Calculated properties

formula & symmetry & theory & remark & formation energy [eV/atom] & measured \\
\hline
tetragonal NiLiBr4 & #82 & HSE06 & - & -0.91 & - \\
tetragonal Y4CS3 & #139 & HSE06 & - & -1.84 & - \\
Al6GaSb3As4 & R3m & rVV10 & - & -0.31 & - \\
monoclinic copper germanium sulfide & - & PBEsol & - & -0.37 & formation enthalpy -213.7 kJ/mol (298 K, EMF) \\
orthorhombic SnCuAg & #44 & HSE06 & doubtful: it includes the strain energy of another functional's geometry & 0.08 & - \\
tetragonal InAlCdS4 & #82 & HSE06 & - & -0.83 & - \\
orthorhombic VW2Si2Ge & #65 & r2SCAN & - & 0.18 & - \\
tetragonal RhLaGe & #109 & vdW-DF-cx & doubtful: it includes the strain energy of another functional's geometry & -0.84 & - \\
ZnCdSi2Ge2O10 & C2 & r2SCAN+D3(BJ) & doubtful: it includes the strain energy of another functional's geometry & -2.10 & - \\
rhombohedral AlGaIn2N4 & #160 & SevenNet-l3i5 (machine-learned potential) & - & -0.36 & - \\
rhombohedral Al3GaSbAs3 & #160 & PBEsol & - & -0.33 & - \\
tetragonal Zn4SSeTe2 & #121 & r2SCAN & - & -0.70 & - \\
CrNb2CN2 & Immm & LDA & doubtful: it includes the strain energy of another functional's geometry & -1.05 & - \\
trigonal Sn2Ir2Mg & #164 & r2SCAN & - & -0.35 & - \\
monoclinic Zn3Ca2Se3TeS & #8 & r2SCAN & - & -1.25 & - \\
tetragonal In2ZrHfSc4 & #139 & MS-B86bl & - & -0.27 & - \\
FeB & Cmcm & RPA@PBEsol & doubtful: it includes the strain energy of another functional's geometry & -0.28 & FeB (orthorhombic, Pnma): formation enthalpy -71.1 kJ/mol, or -0.368 eV/atom (298.15 K) \\
Ag2HgSnSe2Te2 & Fmm2 & SOGGA & - & -0.12 & - \\
Ti2TaCd & Fm-3m & LAK & - & 0.23 & - \\
rhombohedral NaIH6 & #166 & r2SCAN-L & - & 0.75 & - \\
Li2InGaTe4 & I-42m & PBEsol & - & -0.57 & - \\
SnPb5C4Ge2 & P1 & r2SCAN & - & 1.01 & - \\
hexagonal ZnPd2Zr & #194 & GAM & - & -0.37 & - \\
monoclinic Al2ZnSiN4 & #6 & HSE06 & - & -1.12 & - \\